Simulation summary

NbMoPtAl₅ (space group #25) was studied in DFT-PBEsol, where its V/N equals 15.2 Å³/atom.